According to PBEsol, an isolated sheet of Sn$_{3}$PbO$_{4}$ has an enthalpy of formation of -1.2 eV per atom.